1. rhombohedral CoIr3 (R-3m, rhombohedral): r²SCAN size of the spin moment per cobalt atom with spin-orbit interaction included 1.94 μ_B, size of the spin moment per iridium atom with spin-orbit interaction included 0.13 μ_B, net spin moment μ_S from a spin-orbit calculation 1.96 μB per formula unit
2. Tl3PuF7 (Cm): r2SCAN+U size of the spin moment per plutonium atom with spin-orbit interaction included 3.35 μ_B, net spin moment μ_S from a spin-orbit calculation 3.85 μB per formula unit
3. monoclinic Ti4Cu2In5 (P2/m, monoclinic): r²SCAN E_form -0.20 eV atom⁻¹
4. rhombohedral ordered Mg0.5Hg0.5O (R-3m, rhombohedral): r²SCAN O quadrupolar coupling constant C_Q (absolute value) 8.41 MHz, frequency of the uppermost O NQR line 2.52 MHz
5. K5O2Cl2 (C2/m): r2SCAN+rVV10 μ_O 0.49 μ_B
6. tetragonal ordered LaCu2As0.5P1.5 (P-4m2, tetragonal): r²SCAN Drude plasma frequency 4.36 eV, rms electron group velocity at E_F 8.10 ×10⁵ m/s, interconnect figure of merit ρλ 23.6 ×10⁻¹⁶ Ω m², minimum plasma energy ħω_p 1.14 eV, Drude plasma energy (maximum over directions) 5.28 eV, resistivity–mean free path product along the best axis 16.5 ×10⁻¹⁶ Ω m²
7. orthorhombic RbPdF5 (Imma, orthorhombic): r²SCAN electron effective mass m_n* (density of states) 5.1 m_0, 300 K effective density of conduction-band states N_C 2.9e+20 per cm³, energy distance from the lowest conduction band to the next 1.90 eV, hole effective mass m_h* 4.8 m_0, valence-band density-of-states effective mass 7.6 m_0, effective density of states in the valence band at 300 K 5.3e+20 per cm³
8. tetragonal Y2AgBi4 (P-4m2, tetragonal): r2SCAN+rVV10 optical dielectric constant (real part, 633 nm) 2.0, optical dielectric constant (imaginary part, 633 nm) 13
9. kolbeckite (ScPO4·2H2O): r²SCAN shear modulus 30.3 GPa, elastic modulus 77.5 GPa, negative ratio of transverse to axial strain 0.28, ρ_calc 2.35 g/cm^3, hydrostatic bulk modulus 57.5 GPa, universal elastic anisotropy index 1.1; vs observed: density = 2.39 g/cm³ (kolbeckite)
10. monoclinic BaMgFeF7 (P2_1/c, monoclinic): r2SCAN+U shifted to the HSE06 gap n (λ = 589 nm, E at 30° to a) 1.53, n (E ∥ b, λ = 589 nm) 1.54, RI at 589 nm (33° from the c axis) 1.55
11. hexagonal Zr4C3As (P6_3/mmc, hexagonal): r²SCAN shear modulus 135 GPa, elastic modulus 329 GPa, negative ratio of transverse to axial strain 0.22, ρ_calc 6.70 g/cm^3, hydrostatic bulk modulus 196 GPa, universal elastic anisotropy index 0.07
12. trigonal TaCrFe4 (P-3m1, trigonal): r²SCAN 5d-projected electron count per Ta site in the occupied bands 4.1, band center ε_5d − E_F of occupied Ta states -2.62 eV, 3d-projected electron count per Cr site in the occupied bands 4.9, band center ε_3d − E_F of occupied Cr states -2.39 eV, 3d-projected electron count per Fe site in the occupied bands 6.8, band center ε_3d − E_F of occupied Fe states -2.72 eV
13. tetragonal Cs2USCl5 (I4mm, tetragonal): r2SCAN+U net magnetization 0.00 Bohr magnetons per atom
14. monoclinic KMn5Se8 (C2/m, monoclinic): r²SCAN Drude plasma frequency 1.63 eV, rms electron group velocity at E_F 2.28 ×10⁵ m/s, interconnect figure of merit ρλ 47.6 ×10⁻¹⁶ Ω m², minimum plasma energy ħω_p 1.30 eV, Drude plasma energy (maximum over directions) 1.98 eV, resistivity–mean free path product along the best axis 37.4 ×10⁻¹⁶ Ω m²
15. orthorhombic Cu2Au7Al2 (Immm, orthorhombic): r²SCAN DOS(E_F) (with SOC) 0.27 per eV per atom
16. hexagonal NbNi6Cu (P-6m2, hexagonal): r²SCAN mean atomic volume 11.4 Å^3/atom
17. CoNi2Ga4 (I4/mmm): r²SCAN EFG tensor eigenvalue V_zz for Co -4.52 ×10²¹ V/m², asymmetry parameter of the electric field gradient at Co 0.00, Co quadrupolar coupling constant C_Q (absolute value) 45.9 MHz, frequency of the uppermost Co NQR line 9.83 MHz, EFG tensor eigenvalue V_zz for Ni 0.77 ×10²¹ V/m², asymmetry parameter of the electric field gradient at Ni 0.87
18. hexagonal LaIrSb (P-62m, hexagonal): r²SCAN DOS(E_F) (with SOC) 0.64 per eV per atom
19. tetragonal LiAl2PN4 (I-42m, tetragonal): r²SCAN effective mass of electrons in the (001) plane 0.41 m_0, electron mass parallel to the c-axis 0.40 m_0
20. monoclinic Fe3CoAs4 (Pm, monoclinic): r²SCAN elastic constant C46 1.5 GPa
21. tetragonal Li4CoH6 (P4/mnc, tetragonal): r²SCAN unscreened plasma energy of the conduction electrons 2.82 eV, lowest volume plasmon energy E_p 2.06 eV, width of the transparent window on the high-energy side of the plasmon 0.84 eV, −ε_1/ε_2 at 633 nm 0.36, absorptance averaged over the solar spectrum in the opaque limit 61 %, T_vis of a 10 nm film 93 %
22. VPt5P (P4/mmm): r²SCAN mean atomic volume 15.1 Å^3/atom
23. hexagonal Nb4SbS8 (P6_3/mmc, hexagonal): r²SCAN computed band gap with SOC 0.00 eV
24. C4H4Mo2N2O6 (Pbca): r2SCAN+rVV10 hole effective mass along the c axis 0.78 m_0, hole effective mass along a 1.3 m_0
25. monoclinic K2TbDyTe4 (P2/m, monoclinic): r2SCAN+rVV10 hole effective mass along a 0.37 m_0, b-axis hole effective mass 0.37 m_0, out-of-plane hole effective mass (⊥ ab) 2.2 m_0
26. Ba2NiTaO6 (Fm-3m): r2SCAN+U average Bader charge of Ba 1.59 e, average Bader charge of Ni 1.45 e, average Bader charge of Ta 2.90 e, average Bader charge of O -1.26 e
27. orthorhombic Na3Sr(O2)4 (Fmmm, orthorhombic): r²SCAN 450 nm reflectance 2 %, 550 nm reflectance 1 %, 633 nm reflectance 1 %, 650 nm reflectance 1 %
28. rhombohedral Tl2InSbCl6 (R3, rhombohedral): r2SCAN+rVV10 Sb–Cl nearest-neighbor distance 2.49 Å, In–Cl nearest-neighbor distance 2.88 Å, Tl–Cl nearest-neighbor distance 3.18 Å
29. Cs3Dy2ScTe6 (C2/m): r2SCAN+rVV10 Sc–Te nearest-neighbor distance 2.98 Å, Dy–Te nearest-neighbor distance 3.08 Å, Cs–Te nearest-neighbor distance 3.74 Å
30. monoclinic Cs4AsF (C2/c, monoclinic): r2SCAN+rVV10 electron effective mass m_n* (density of states) 0.22 m_0, 300 K effective density of conduction-band states N_C 2.6e+18 per cm³, energy distance from the lowest conduction band to the next 1.10 eV, hole effective mass m_h* 3.4 m_0, valence-band density-of-states effective mass 4.2 m_0, effective density of states in the valence band at 300 K 2.2e+20 per cm³
31. trigonal PrAl2Si2 (P-3m1, trigonal): r²SCAN Fermi-level DOS projected onto Pr 5d orbitals (per eV per Pr atom) 0.82, Fermi-level DOS projected onto Al 3p orbitals (per eV per Al atom) 0.13, Fermi-level DOS projected onto Si 3p orbitals (per eV per Si atom) 0.12
32. orthorhombic YGeSi (Cmcm, orthorhombic): r²SCAN perceptual lightness L* 76, color coordinate a* 3, yellowness (b*) 1, C* (CIELAB color) 3